According to r2SCAN meta-GGA, SmGa [Cmcm] (remark: 4f moments left out) has a logarithmic volume derivative of the magnetic moment of -0.39 and a bulk modulus −V(∂P/∂V) of 64.9 GPa.
According to r2SCAN meta-GGA, LiEu2Si3 [C2/m] has a mean Bader charge on lithium atoms of 0.84 e, a mean Bader charge on europium atoms of 1.27 e and a mean Bader charge on silicon atoms of -1.13 e.
According to r2SCAN meta-GGA, ScMn₂B₄ [Immm, orthorhombic] has a plasma frequency ωp of 2.96 eV, a root mean square (RMS) electron velocity on the Fermi surface of 3.29 ×10⁵ m/s, a resistivity–mean free path product (ρλ) of 19.5 ×10⁻¹⁶ Ω m², an ωp,min of 1.72 eV, a max. plasma freq. of 3.98 eV and a resistivity scaling figure of merit ρλ for the best axis of 10.9 ×10⁻¹⁶ Ω m².
According to r2SCAN meta-GGA, Ba₂Pd₆CuP [R3̄m, rhombohedral] has a zz component of the Ba electric-field-gradient tensor in its principal axis system of -4.74 ×10²¹ V/m², a Ba quadrupolar asymmetry parameter ηQ of 0.00, a magnitude of e²qQ/h at the Ba site of 27.1 MHz, a highest Ba NQR frequency of 13.5 MHz, a zz component of the Cu electric-field-gradient tensor in its principal axis system of 6.64 ×10²¹ V/m² and a Cu quadrupolar asymmetry parameter ηQ of 0.00.